DFT results

r²SCAN run on an N vacancy in a stack of monoclinic HfO2(010) between TiN(001) electrodes, in the electrode's outer plane at interface 1, at a site bonded to 5 Ti, 9.4×10¹³ per cm² (remark: one site in one model) finished: shortest distance across the vacancy, Ti-Ti = 3.02 Å